Computed values

Calculations on an O atom (bonded to 4 In; 3.01 Å from the defect) at interstitial H (charge +1; as a hydroxyl; nearest metals In at 2.7 Å, In at 2.8 Å, In at 2.9 Å, In at 3.0 Å and In at 3.1 Å) in amorphous In-Ga-Zn oxide (In:Ga:Zn = 4:1:1) with LAK on r²SCAN geometries (remark: such values missed their lab check; a learned potential made the glass; includes a lasting rearrangement of the glass) yield a ¹⁷O NMR quadrupolar coupling parameter C_Q of 1.78 MHz.

With r²SCAN, we obtain for an O atom (bonded to 1 In, 1 Ga and 1 Zn; 2.95 Å from the defect) at an O vacancy (charge +2; the missing O was bonded to 2 In and 2 Zn; nearest metals In at 2.5 Å, Zn at 2.6 Å, Zn at 2.6 Å, Zn at 2.6 Å and In at 2.7 Å) in amorphous mixed oxide of indium, gallium and zinc in the atomic proportions 5:1:6 (remark: such values missed their lab check; a learned potential made the glass) a ¹⁷O NMR quadrupolar coupling parameter C_Q of 5.01 MHz and a η_Q of 0.69.

Calculations on an O atom (bonded to 1 In and 3 Zn; 3.36 Å from the defect) at an O vacancy (charge 0; the missing O was bonded to 2 In, 1 Ga and 1 Zn; nearest metals Zn at 1.8 Å, Ga at 1.9 Å, In at 2.6 Å, In at 2.6 Å and Ga at 3.3 Å) in low-density amorphous InGaZnO₄ (4.75 g/cm³) with HSE06 on r²SCAN geometries (remark: such values missed their lab check; a learned potential made the glass) yield a ¹⁷O NMR quadrupolar coupling parameter C_Q of -2.26 MHz.

Calculations on an O atom (bonded to 1 Ga and 3 Zn; 3.99 Å from the defect) at interstitial H (charge -1; as a hydroxyl; nearest metals Ga at 2.4 Å, Zn at 2.6 Å, In at 2.7 Å, In at 2.7 Å and Zn at 3.0 Å) in amorphous mixed oxide of indium, gallium and zinc in the atomic proportions 1:3:6 with LAK on r²SCAN geometries (remark: such values missed their lab check; a learned potential made the glass; metals trap two of the electrons, and in HSE06 such forms are almost never as stable as charge +1) yield a ¹⁷O NMR quadrupolar coupling parameter C_Q of -1.42 MHz.